First-principles data

When an SnS-type monolayer of GeS (at -2% biaxial strain, in a form that is relaxed from a start with the two planes slid opposite ways, and the metals close together between the chalcogens, on the polar form's lattice) is calculated with r²SCAN (remark: not checked against measurements; the gap closes away from the polar form, so it's sensitive to the k-mesh), the energy referenced to the polar state is 93.69 meV per 4-atom cell. We ran r²SCAN on an SnS-type monolayer of Sn2STe (Sn and S above, Sn and Te below) (in a form that is relaxed from a start with the two planes slid opposite ways, and the metals close together between the chalcogens, on the polar form's lattice) (remark: not checked against measurements; the gap closes away from the polar form, so it's sensitive to the k-mesh) and found that its energy referenced to the polar state is 25.93 meV per 4-atom cell. When monolayer PbSnSSe in the SnS structure (Sn, Se above, Pb, S below) (in a form with no polar shift, on its own relaxed lattice) is calculated with DFT-LDA (remark: not checked against measurements; it has no polar well), the energy referenced to the polar state is 0.01 meV per 4-atom cell. When monolayer SnGeSSe in the SnS structure (Ge, S above, Sn, Se below) (in a form with the polar displacement turned along the zigzag axis, on the polar form's lattice) is calculated with r2SCAN+rVV10 (remark: not checked against measurements), the energy referenced to the polar state is 525.01 meV per 4-atom cell. We ran HSE06 on r2SCAN+rVV10 geometries on single layer SnSiS2 of SnS type (upper: Si and S, lower: Sn and S) (in a form with no polar shift, on the polar form's lattice) (remark: not checked against measurements) and found that its energy referenced to the polar state is 998.85 meV per 4-atom cell. When SnS-structured monolayer SnTe (at +2% strain along the zigzag axis with the other axis held, in a form that is relaxed from a start with the two planes slid opposite ways, and the metals close together between the chalcogens, on the polar form's lattice) is calculated with GGA-PBEsol (remark: not checked against measurements; the gap closes, so it's sensitive to the k-mesh; it has no polar well), the energy referenced to the polar state is 290.50 meV per 4-atom cell. When an SnS-type monolayer of PbSnSeTe (Sn and Te above, Pb and Se below) (in a form with no polar shift, on the polar form's lattice) is calculated with HSE06 on r2SCAN+rVV10 geometries (remark: not checked against measurements), the energy referenced to the polar state is 3.50 meV per 4-atom cell. We ran DFT-LDA on SnS-structured monolayer GeSe (in a form that is relaxed from a start with the two planes slid opposite ways, and the metals close together between the chalcogens, on the polar form's lattice) (remark: not checked against measurements; the gap closes, so it's sensitive to the k-mesh) and found that its energy referenced to the polar state is 142.74 meV per 4-atom cell.